Calculated properties

| Compound | Case | Method | Remark | Result |
|---|---|---|---|---|
| gas-phase ion-pair formation e⁻ + SiI(OMe)2 → Si(OMe)2⁺ + I⁻ + e⁻ | - | ωB97M-V//ωB97X-D3(BJ) | not checked against measurements | thermochemical threshold energy at 0 K 6.78 eV |
| monoclinic P21/c HfO2 doped with 12.5% Sn on the cation sites | stress-free, Hf28Sn4O64 SQS supercell, one configuration | HSE06 on r2SCAN+rVV10 geometries | not checked against measurements | calculated band gap (counting any defect levels) 5.2 eV |